Simulation summary

Crystal  Space group  System  Functional  γ_surf [J m-2]
Cd₃ZnTe₄  Cm  (010) surface, film thickness 4.5 Å  SevenNet-l3i5+D3(BJ) (machine-learned potential)  0.29